DFT results

crystal	symmetry	system	method	remark	Sn 3d core-level binding energy shift relative to substitutional Sn on the Ge site in charge state 0 [eV]
diamond-cubic Ge	Fd3̄m, no. 227	substitutional tin dopant neighboring a substitutional bismuth dopant (Sn_Ge–Bi_Ge), at the measured lattice, charge +1, atom: Sn with 3 Ge at 2.57 Å and 1 Bi at 2.81 Å, part of the defect	HSE06 ΔSCF on r²SCAN geometries	such values missed their lab check, which had only other elements; one k-point can split like atoms by about 0.3 eV	0.38